Computed values

Formula; Symmetry; Method; Remark; Formation energy [eV per atom]
Au₂CaSiSe₂Te₂; C2; PBEsol+D3; doubtful: it includes the strain energy of another functional's geometry; -0.45